Within GGA-PBEsol, ordered Sn<sub>0.25</sub>Si<sub>0.75</sub>O<sub>2</sub> (P3, #143) (under an applied pressure of 1.5 GPa) is found to have a harmonic mean of the directional hole effective masses of 2.298 m₀.